Q: What does DFT (LDA) give for orthorhombic ZnSnSeTe (Amm2) (remark: doubtful: it includes the strain energy of another functional's geometry)?
A: The ΔH$_f$ is -0.06 eV per atom.

Task: estimate the optB86b-vdW result for rhombohedral CdHfF$_6$ (R$\bar{3}$) (remark: doubtful: it includes the strain energy of another functional's geometry).
Answer: ΔH$_f$ -3.29 eV per atom

Task: estimate the DFT-HSE06 result for tetragonal MnCo$_3$Fe$_2$Ni$_2$ (P$\bar{4}$m2) (remark: not the ground state; doubtful: it includes the strain energy of another functional's geometry).
Answer: ΔH$_f$ -0.01 eV per atom

Task: estimate the DFT-r2SCAN result for trigonal Ru$_5$Ni$_2$Ge$_4$ (P3m1).
Answer: ΔH$_f$ -0.07 eV per atom

Task: estimate the DFT-r2SCAN result for monoclinic Ge$_5$Se$_7$ (C2/m).
Answer: ΔH$_f$ -0.16 eV per atom

Task: estimate the vdW-DF3-opt1 result for orthorhombic BaBiCuTe$_3$ (Cmcm).
Answer: ΔH$_f$ -0.69 eV per atom

Task: estimate the DFT-HSE06 result for rhombohedral Ni$_3$AgCu$_2$Sb$_2$ (R3m) (remark: doubtful: it includes the strain energy of another functional's geometry).
Answer: ΔH$_f$ 0.00 eV per atom

Q: What does PET-OMat-S (machine-learned potential) give for Ti2ZrPd4Ge2Si2 (Immm)?
A: The ΔH$_f$ is -0.75 eV per atom.